First-principles data

Crystal  System  Functional  Remark  E_t − E_v (+5/+4), a-InGaZnO4 [eV]
O-site C with added H close to the a-SiO2/a-InGaZnO4 interface  2.2 Å into the amorphous InGaZnO4 from interface 2  HISS  one site in one model; one charge is only metastable; the passivant doesn't stay bonded at the defect; includes a wider rearrangement of the stack; an unsure charge correction; the same calculation in HSE06 missed its lab check  4.94